Calculated properties

compound  system  theory  remark  result
SiCl₄ on amorphous Ta₂O₅ with 4.7 OH/nm²  coverage 0.79 per nm², intact  RPBE-D3//r2SCAN+rVV10  not checked against measurements; one small patch, and a learned potential made the glass; the surface is metastable, as it has a lower form; at best metastable, as a reacted form is lower in r2SCAN+rVV10  adsorption energy (negative if bound) -0.67 eV
NH₃ surface species on a TaSi₂(10-12) slab with silicon termination  -  rev-vdW-DF2  this method missed its lab check  adsorption energy E_ads (negative = bound) -0.89 eV
Sn(NMe2)4 adsorbed on hydroxylated monoclinic HfO2(-111), with 2.3 terminal OH and 2.3 bridging OH per nm²  coverage 0.76 per nm², intact  HSE06-D3//r2SCAN+rVV10  not checked against measurements; at best metastable, as a reacted form is lower in r2SCAN+rVV10  adsorption energy (negative if bound) -2.33 eV
AlMe3 adsorbed on Si0.5Ge0.5(100)-(2×1), with one H on each dimer atom  coverage 0.82 per nm², intact  RPBE-D3//r2SCAN+rVV10  not checked against measurements; one random arrangement of the alloy; counts from the monomer, though the vapour can be largely dimers; at best metastable, as a reacted form is lower in r2SCAN+rVV10  adsorption energy (negative if bound) -0.48 eV
CF₄/NiAl(110) adsorption system with a bare substrate  coverage 1.08 per nm², intact  vdW-DF2  the same calculation in r2SCAN+rVV10 missed its lab check  adsorption energy (negative if bound) -0.16 eV
CO on F-functionalized α-cristobalite SiO₂(101) (4.9 F per nm²)  coverage 0.61 per nm², intact  RPBE-D3//r2SCAN+rVV10  not checked against measurements  adsorption energy (negative if bound) -0.15 eV
O₃ adsorbed on Rh(111) with an O precoverage of 9.9 nm⁻²  1.01 nm² cell  rev-vdW-DF2  this method missed its lab check on clean surfaces; the layer rearranges into a higher form than its reference, and a lower one may exist; it may split as it lands; the search may have missed a lower arrangement of the layer  adsorption energy E_ads (negative = bound) -1.19 eV
SiH3(NMe2) adsorbed on θ-TaN(0001), with a full layer of NH in the places of the next N  coverage 1.12 per nm², intact  r2SCAN+rVV10  not checked against measurements; an idealized termination  adsorption energy (negative if bound) -0.49 eV
H₂S on the (0001) face of β-Si₃N₄ with surface densities of 6.0 nm⁻² Cl and 6.0 nm⁻² NH  coverage 0.67 per nm², intact  rev-vdW-DF2//r2SCAN+rVV10  not checked against measurements  adsorption energy (negative if bound) -0.15 eV
B₂H₆ adsorbed on Ru(0001) precovered with 1 ML H in fcc hollows  coverage 0.99 per nm², intact  rev-vdW-DF2  not checked against measurements  adsorption energy (negative if bound) -0.23 eV
CoCp2 adsorbed on hydroxylated wurtzite ZnO(10-10), with 3.0 terminal OH, 3.0 bridging OH and 3.0 H2O per nm²  coverage 0.75 per nm², intact  rev-vdW-DF2//r2SCAN+rVV10  not checked against measurements; the gap nearly closes, so it's sensitive to the cell and method  adsorption energy (negative if bound) -0.76 eV
Hf(NMe2)4 adsorbed on hydroxylated anatase TiO2(001), with 4.7 terminal OH per nm²  coverage 0.78 per nm², intact  rev-vdW-DF2//r2SCAN+rVV10  not checked against measurements; the real surface's reconstruction is left out; at best metastable, as a reacted form is lower in r2SCAN+rVV10  adsorption energy (negative if bound) -1.41 eV
acetylacetone (enol) adsorbed on a free sheet of graphene  coverage 0.77 per nm², intact  rev-vdW-DF2//r2SCAN+rVV10  -  adsorption energy (negative if bound) -0.52 eV
COS/RuAl(110) adsorption system with a bare substrate  coverage 1.00 per nm², intact  r2SCAN+rVV10  this method missed its lab check; at best metastable, as a reacted form is lower in r2SCAN+rVV10  adsorption energy (negative if bound) -1.94 eV
HCl on an unpassivated Ge(100) wafer surface, p(2×2) with buckled dimers  coverage 0.78 per nm², intact  RPA+rSE@PBEsol//r2SCAN+rVV10  not checked against measurements; probably bound too strongly, as single excitations are large; at best metastable, as a reacted form is lower in r2SCAN+rVV10  adsorption energy (negative if bound) -0.28 eV
SiH3N(CH3)2 adsorbed on Si-terminated hexagonal MoSi2(10-11)  -  rev-vdW-DF2  this method missed its lab check  adsorption energy E_ads (negative = bound) -0.70 eV; formation energy ΔEf with respect to gaseous CH₄, NH₃, SiH₄ and H₂ 0.92 eV